Calculated properties

When Ru$_{3}$Ir in Pm-3m is calculated with PBE (remark: doubtful), the shear modulus (Hill average) is 221.4 GPa, the Young's modulus (Hill average) is 540.6 GPa, the Poisson's ratio (Hill average) is 0.221, the longitudinal speed of sound in a polycrystal is 6.477 km/s, the transverse speed of sound in a polycrystal is 3.878 km/s and the elastic Debye temperature is 530.5 K.
When a (100)-oriented rutile GeO$_{2}$ surface (11.1 Å thick film) is calculated with PBE+D3, the electron affinity is 6.24 eV.